Calculated properties

HSE06 run on quartz (SiO₂) (space group No. 154), C–S complex (C(O)–S(O)), charge +1, spin 1/2, about C1 symmetry, nucleus: S with 1 C at 1.76 Å and 2 Si at 2.18 to 2.27 Å, part of the defect, 1.76 Å from the atom with the most spin (remark: the sign means little, as η is near 1) finished: e²Qq/h of ³³S = 23.9 MHz, EFG asymmetry parameter η = 0.95
r²SCAN on HSE06 geometries run on 4H-SiC, S–vacancy complex (S(C)–Va(Si)), 4H polytype, charge -1, spin 1/2, on the hexagonal site of C and the quasi-cubic site of Si, about C1 symmetry, nucleus: S with 3 Si at 2.16 to 2.18 Å, part of the defect, 3.02 Å from the atom with the most spin finished: e²Qq/h of ³³S = 11.8 MHz, N↑ − N↓ in the atom's Voronoi cell = 0.021 electrons
DD-PBE0 on HSE06 geometries run on m-HfO₂, S–Zr complex (S(O)–Zr(Hf)), charge +1, spin 1/2, on the O site with 3 Hf at a mean 2.08 Å, about C1 symmetry, nucleus: S with 2 O at 2.35 to 2.58 Å, 3 Hf at 2.43 to 2.78 Å and 1 Zr at 2.89 Å, part of the defect and with the most spin (remark: this charge is never the stable one) finished: e²Qq/h of ³³S = -32.2 MHz, N↑ − N↓ in the atom's Voronoi cell = 0.540 electrons